Calculated properties

| crystal | symmetry | system | theory | remark | result |
|---|---|---|---|---|---|
| fluorite-type tin(IV) oxide | - | - | LAK | - | relative energy E_rel (reference: Fd3̄m structure) 3.90 meV/atom |
| Ta₂VFe₃ | R3̄m | spins 120° order | LDA | doubtful | average volume per atom 12.5 Å3/atom |